A Hf atom (bonded to 4 O, and to 2 O of the surface) of intact adsorbed Hf(OMe)4 on anatase TiO$_{2}$(001) hydroxylated to 4.7 terminal OH groups/nm² (adsorbed at an areal density of 0.78/nm²) was studied in HSE06 ΔSCF on r²SCAN+rVV10 geometries (remark: its lab check passed, but had no case like this; the real surface's full reconstruction is left out; its calibration, in a metal, may not carry over; less sure for a transition metal in a compound), where its BE(Hf 4f7/2) relative to E$_{vac}$ of the surface prior to adsorption (single-line experimental calibration) equals 22.32 eV. Within HSE06 ΔSCF on r²SCAN+rVV10 geometries, a surface Hf atom (bonded to 6 O and H; 2.0 Å below the adsorbate-free surface's top heavy atom) beside the adsorbed product of the step O-H* + SiH3(NiPr2) → O-SiH3* + HNiPr2 on hydroxylated monoclinic HfO2(-111), with 2.3 terminal OH, 2.3 bridging OH and 2.3 H2O per nm² (coverage 0.76 per nm²) (remark: its lab check passed, but had no case like this; its calibration, in a metal, may not carry over; the product may have lower forms; less sure for a transition metal in a compound) is found to have a BE(Hf 4f7/2) relative to E$_{vac}$ of the surface prior to adsorption (single-line experimental calibration) of 21.11 eV. Within r²SCAN ΔSCF on r²SCAN+rVV10 geometries, a Hf atom (bonded to 3 N and 5 C, and to O of the surface) of intact adsorbed HfCp(NMe2)3 on bare h-La$_{2}$O$_{3}$(0001) (adsorbed at an areal density of 0.83/nm²) (remark: its lab check passed, but had no case like this; its calibration, in a metal, may not carry over; a little less sure, as it converged slowly; less sure for a transition metal in a compound) is found to have a BE(Hf 4f7/2) relative to E$_{vac}$ of the surface prior to adsorption (single-line experimental calibration) of 20.49 eV. A Hf atom (bonded to 4 N, and to O of the surface) of intact adsorbed Hf(NEtMe)4 on Si(100)-2×1 surface saturated with H–Si–Si–OH dimers, all oriented the same way within a row (adsorbed at an areal density of 0.42/nm²) was studied in r²SCAN ΔSCF on r²SCAN+rVV10 geometries (remark: its lab check passed, but had no case like this; the surface is metastable, as it has a lower form; its calibration, in a metal, may not carry over; at best metastable, as a reacted form is lower; less sure for a transition metal in a compound), where its BE(Hf 4f7/2) relative to E$_{vac}$ of the surface prior to adsorption (single-line experimental calibration) equals 19.95 eV. Within HSE06 ΔSCF on r²SCAN+rVV10 geometries, a Hf atom (bonded to 4 N, and to O of the surface) of intact adsorbed Hf(NEt2)4 on amorphous Al2O3 with 7.2 OH per nm² (coverage 0.45 per nm²) (remark: its lab check passed, but had no case like this; one small patch, and a learned potential made the glass; the surface is metastable, as it has a lower form; its calibration, in a metal, may not carry over; at best metastable, as a reacted form is lower; less sure for a transition metal in a compound) is found to have a BE(Hf 4f7/2) relative to E$_{vac}$ of the surface prior to adsorption (single-line experimental calibration) of 19.51 eV. Within HSE06 ΔSCF on r²SCAN+rVV10 geometries, a Hf atom (bonded to 4 N, and to 2 O of the surface) of intact adsorbed Hf(NMe2)4 on hydroxylated m-ZrO$_{2}$($\bar{1}$11) at a bridging OH coverage of 4.5 nm⁻² (adsorbed at an areal density of 0.75/nm²) (remark: its lab check passed, but had no case like this; its calibration, in a metal, may not carry over; a bond of the surface opens; less sure for a transition metal in a compound) is found to have a BE(Hf 4f7/2) relative to E$_{vac}$ of the surface prior to adsorption (single-line experimental calibration) of 20.45 eV.